First-principles data

binary-encounter-Bethe (BEB) theory on Hartree-Fock orbitals with an ωB97M-V threshold predicts that gaseous SiMe(SiH3) (name: methyl(silyl)silicon) (remark: not checked against measurements) has a peak total electron-impact ionization cross section of 11.5 Å² and an electron energy at the peak of the ionization cross section of 58 eV.